Computed values

When SnBi [I-4m2, no. 119] is calculated with Eliashberg theory (on r2SCAN's linear response, with PBEsol's spin-orbit correction), the ξ0 (clean limit, r2SCAN + any SOC correction) is 84 nm, the product λ⟨ω²⟩ of EPC constant and mean square phonon frequency in r2SCAN, with any SOC correction is 66 meV² and the ω_log (r2SCAN, with any SOC correction) is 5.3 meV.
When Ta₅W [C2/m, no. 12] is calculated with Eliashberg theory (on r2SCAN's linear response, with PBEsol's spin-orbit correction), the ξ0 (clean limit, r2SCAN + any SOC correction) is 106 nm, the product λ⟨ω²⟩ of EPC constant and mean square phonon frequency in r2SCAN, with any SOC correction is 161 meV² and the ω_log (r2SCAN, with any SOC correction) is 13.3 meV.
We ran Eliashberg theory (on r2SCAN's linear response, with PBEsol's spin-orbit correction) on 1T-RhTe2 [P-3m1] and found that its ξ0 (clean limit, r2SCAN + any SOC correction) is 160 nm, its product λ⟨ω²⟩ of EPC constant and mean square phonon frequency in r2SCAN, with any SOC correction is 123 meV² and its ω_log (r2SCAN, with any SOC correction) is 9.0 meV.
When BiTeSe₄ [P2/m, no. 10] is calculated with Eliashberg theory (on r2SCAN's linear response, with PBEsol's spin-orbit correction), the ξ0 (clean limit, r2SCAN + any SOC correction) is 121 nm, the product λ⟨ω²⟩ of EPC constant and mean square phonon frequency in r2SCAN, with any SOC correction is 72 meV² and the ω_log (r2SCAN, with any SOC correction) is 6.7 meV.
We ran Eliashberg theory (on r2SCAN's linear response, with PBEsol's spin-orbit correction) on IrSi₂ [Fm-3m, no. 225] and found that its ξ0 (clean limit, r2SCAN + any SOC correction) is 223 nm, its product λ⟨ω²⟩ of EPC constant and mean square phonon frequency in r2SCAN, with any SOC correction is 375 meV² and its ω_log (r2SCAN, with any SOC correction) is 13.6 meV.
When ZrNbHgC [P6₃mc, no. 186] (spin-orbit: if heavy) is calculated with Eliashberg theory (on r2SCAN's linear response, with PBEsol's spin-orbit correction), the ξ0 (clean limit, r2SCAN + any SOC correction) is 609 nm and the product λ⟨ω²⟩ of EPC constant and mean square phonon frequency in r2SCAN, with any SOC correction is 394 meV².
When Y₃PtAl₃Ge₂ [P-62m, no. 189] is calculated with Eliashberg theory (on r2SCAN's linear response, with PBEsol's spin-orbit correction), the ξ0 (clean limit, r2SCAN + any SOC correction) is 80 nm, the product λ⟨ω²⟩ of EPC constant and mean square phonon frequency in r2SCAN, with any SOC correction is 260 meV² and the ω_log (r2SCAN, with any SOC correction) is 15.8 meV.
When ordered Hf₀.₅Ti₀.₅N [P4/mmm, no. 123] is calculated with Eliashberg theory (on r2SCAN's linear response, with PBEsol's spin-orbit correction), the ξ0 (clean limit, r2SCAN + any SOC correction) is 31 nm, the product λ⟨ω²⟩ of EPC constant and mean square phonon frequency in r2SCAN, with any SOC correction is 1093 meV² and the ω_log (r2SCAN, with any SOC correction) is 22.9 meV.
When ScHfN₂ [P4/mmm, no. 123] (spin-orbit: if heavy) is calculated with Eliashberg theory (on r2SCAN's linear response, with PBEsol's spin-orbit correction), the ξ0 (clean limit, r2SCAN + any SOC correction) is 1202 nm and the product λ⟨ω²⟩ of EPC constant and mean square phonon frequency in r2SCAN, with any SOC correction is 924 meV².
We ran Eliashberg theory (on r2SCAN's linear response, with PBEsol's spin-orbit correction) on Ti₄WC₅ [R-3m, no. 166] and found that its ξ0 (clean limit, r2SCAN + any SOC correction) is 126 nm, its product λ⟨ω²⟩ of EPC constant and mean square phonon frequency in r2SCAN, with any SOC correction is 1022 meV² and its ω_log is 23.5 meV.
When TaVW [P4/nmm, no. 129] (spin-orbit: if heavy) is calculated with Eliashberg theory (on r2SCAN's linear response, with PBEsol's spin-orbit correction), the ξ0 (clean limit, r2SCAN + any SOC correction) is 91 nm, the relative width of the superconducting gap distribution on the Fermi surface in r2SCAN, with any spin-orbit coupling correction is 56 % and the λ⟨ω²⟩ is 275.7 meV².
We ran Eliashberg theory (on r2SCAN's linear response, with PBEsol's spin-orbit correction) on WRu₃ [P6₃/mmc, no. 194] and found that its ξ0 (clean limit, r2SCAN + any SOC correction) is 27 nm, its product λ⟨ω²⟩ of EPC constant and mean square phonon frequency in r2SCAN, with any SOC correction is 336 meV² and its ω_log (r2SCAN, with any SOC correction) is 17.7 meV.